| Formula | Symmetry | Case | Theory | Remark | Highest-frequency Γ mode without LO–TO splitting [cm^-1] |
|---|---|---|---|---|---|
| Hg4Zn2S3Se3 | P3m1 | (0001) biaxial strain, ε = -1.5% | DFT-PBEsol | without LO-TO splitting | 320 |
| Ti4GaSn | P-6m2 | (11-20) biaxial strain, ε = -1.5% | PET-OMAD-S (machine-learned potential) | without LO-TO splitting | 321 |
| HfWS2Te2 | P-6m2 | - | rev-vdW-DF2 | without LO-TO splitting | 365 |
| Sc2CAs | P63/mmc | - | SevenNet-l3i5 (machine-learned potential) | without LO-TO splitting | 604 |